Benchmark for elpasolite Cs2KScCl6 (Fm-3m)

Lattice constant a
- calculated, r2SCAN meta-GGA: 10.92 Å
- calculated, HSE06 hybrid DFT: 11.01 Å
- calculated, DFT (PBE): 11.07 Å
- calculated, DFT (PBEsol): 10.82 Å
- lab: 10.88 Å (elpasolite (cubic K2NaAlF6 type), powder X-ray diffraction)
- lab: 10.873 Å (elpasolite)